Simulation summary

CuAgGa2S3Te (space group Cm) by vdW-DF (remark: doubtful: it includes the strain energy of another functional's geometry) -> enthalpy of formation -0.48 eV/atom
rhenium ditelluride (space group P-6m2, #187), on the lattice of WTe2 by HSEsol (remark: doubtful) -> magnetic moment 0.33 μ_B/atom
CrV₂C₂ (space group Cmc2₁, #36) by r2SCAN -> average volume per atom 9.5 Å³/atom
ordered NiBr₀.₅Cl₁.₅ (space group P1, #1), P1 order with 36% unlike pairs by r²SCAN+rVV10 (remark: doubtful: the gap is so narrow that the bands may be inverted) -> electron band mass 1.41 mₑ
Rb2AuCuTe2 (space group C2/m) by LDA -> calculated band gap 1.21 eV
NiSc₃ (space group Cmcm, #63), -4.5% biaxial strain in the (001) plane by PBEsol -> average volume per atom 19.0 Å³/atom
SnCrO₂ (space group P6₃/mmc, #194), spins parallel by AM05 -> average volume per atom 13.2 Å³/atom
TiZnCu₂S₄ (space group I-4, #82) by HSE06 -> calculated Eg (direct) 2.209 eV, Hill-averaged shear modulus GH 23.66 GPa, polycrystalline Young's modulus (Hill) 64.24 GPa, elastic stiffness constant C11 96.07 GPa, elastic stiffness constant C12 62.58 GPa, elastic stiffness constant C13 65.23 GPa